Calculated properties

| Compound | Space group | System | Theory | Remark | Conduction band minimum below the vacuum level [eV] |
|---|---|---|---|---|---|
| CsMgI3 | P63/mmc | (10-10) surface, 14.1 Å film | DFT (PBEsol) | - | 2.01 |
| Br6CsSbSr(11-20) | P312, trigonal | 11.4 Å film | DFT-LDA | doubtful: the cells may differ in a second way, such as a distortion that only some of them made, so their differences needn't come from the stated change | 4.21 |
| Mo2SSe2Te | Cm | sheet, 2 layers | DFT-LDA | doubtful | 4.30 |
| K6O2Se | P-31m | (11-20) surface, 3.4 Å film | DFT-LDA | - | 0.92 |
| S2Sb | C2/m, monoclinic | nanosheet, 1 layer | TM | - | 3.32 |
| BiIn2SbTe6 | Pm, monoclinic | nanosheet, 2 layers | r2SCAN+D3(BJ) | doubtful | 4.60 |
| SrSbS2I | P21/m | (110) surface, 16.8 Å film | HSE06 hybrid DFT | - | 3.74 |
| Ag2AlF5(100) | Immm, orthorhombic | 9.2 Å film | SOGGA | - | 4.60 |
| CdHg2STe2 | Imm2 | (100) surface, 4.5 Å film | DFT (PBEsol) | - | 4.14 |
| BiSbSeTe2 | - | nanosheet | r2SCAN meta-GGA | - | 4.41 |
| Tl2ZrSe3 | P21/m | (010) surface, 4.0 Å film | HSE06 hybrid DFT | - | 3.35 |
| H2SSeY2(11-20) | P-3m1, trigonal | 5.6 Å film | SG4 | - | 3.00 |
| Cd2OTe(110) | I-42d, tetragonal | 6.1 Å film | DFT-LDA | - | 4.66 |
| Cl6CsRe(11-20) | R-3, rhombohedral | 14.0 Å film | HSE06 hybrid DFT | doubtful | 6.26 |
| GaNbO4 | Pnc2 | (010) surface, 9.3 Å film | DFT-LDA | - | 5.74 |
| Pb3S5Sn2(010) | C2/m, monoclinic | 8.2 Å film | DFT (PBEsol) | - | 3.50 |
| AlCa2NbO6(010) | P21/c, monoclinic | 8.1 Å film | HSE06 hybrid DFT | - | 2.54 |
| AsLi2NaO4(010) | Pmn21, orthorhombic | 10.4 Å film | HSE06 hybrid DFT | - | 1.50 |
| HfSe4Te | C2/m, monoclinic | nanosheet, 3 layers | HSE06+D3 | - | 4.49 |
| AlB2Ga2P5(010) | Cm, monoclinic | 7.1 Å film | r2SCAN+D4 | - | 4.45 |
| Hg2S3Zn(100) | Cmc21, orthorhombic | 6.0 Å film | HISS | - | 3.79 |
| Cl2K(010) | C2/m, monoclinic | 8.7 Å film | HLE17 | - | 5.25 |
| LaNbO4(101) | I41/a, tetragonal | 9.7 Å film | r2SCAN meta-GGA | - | 0.95 |
| CaMgP2Sr | - | film, in (110) orientation,, about 8 Å thick (on the ordered crystal's own axes), with Hg for the outermost Ca | DFT (PBEsol) | - | 3.06 |